silver phosphate (Ag₃PO₄) (space group P-43n), hole transport by HSE06 + spin-orbit coupling => Seebeck coefficient at 600 K (doping 1e+18 per cm³) 742 μV/K, Seebeck coefficient at 600 K (doping 1e+19 per cm³) 544 μV/K, Seebeck coefficient at 600 K (doping 1e+20 per cm³) 348 μV/K, Seebeck coefficient at 600 K (doping 1e+21 per cm³) 165 μV/K